Computed values

Task: estimate the LAK on r²SCAN geometries result for an In atom (with a share of the trapped electrons; neighbours O at 2.10, 2.10 and 2.14 Å; nearest metal Ga at 2.54 Å; 4.96 Å from the defect) at interstitial H (charge -1; as a hydroxyl; nearest metals Ga at 2.4 Å, Ga at 2.4 Å, Ga at 2.5 Å, In at 2.6 Å and Ga at 3.1 Å) in amorphous ternary oxide containing indium and gallium in a mole ratio of 1 to 2 (remark: such values missed their lab check, which had only other elements; a learned potential made the glass; metals trap two of the electrons, and in HSE06 such forms are almost never as stable as charge +1; includes a lasting rearrangement of the glass).
Answer: quadrupole coupling C_Q of ¹¹⁵In -330 MHz and field-gradient asymmetry η 0.72

Q: What does HSE06 on r²SCAN geometries give for an In atom (bonded to 6 O; 3.33 Å from the defect) at interstitial H (charge -1; as H on metal; nearest metals Ga at 1.6 Å, In at 2.8 Å, In at 3.1 Å, In at 3.3 Å and Ga at 3.3 Å) in amorphous In-Ga-Zn-O (In:Ga:Zn = 4:1:1) (remark: such values missed their lab check, which had only other elements; a learned potential made the glass; usually not the lowest form at this charge)?
A: The quadrupole coupling C_Q of ¹¹⁵In is 215 MHz.

Task: estimate the HSE06 on r²SCAN geometries result for an In atom (bonded to 6 O; 3.08 Å from the defect) at an O vacancy with one H 4.4 Å away (charge +1; as H on metal; the missing O was bonded to 1 In and 2 Ga; the metals nearest to the vacant site are Ga at 2.1 Å, Ga at 2.5 Å, In at 2.7 Å, In at 3.1 Å and Ga at 3.2 Å) in amorphous ternary oxide containing indium and gallium in a mole ratio of 2 to 1 (remark: such values missed their lab check, which had only other elements; a learned potential made the glass).
Answer: quadrupole coupling C_Q of ¹¹⁵In 284 MHz